Within hybrid DFT (HSE06), NbNiGe in Pnma is found to have a volume per atom of 14.0 Å^3/atom.
Hf2PdAg3 intermetallic in #99 was studied in DFT (r2SCAN), where its volume per atom equals 17.9 Å^3/atom.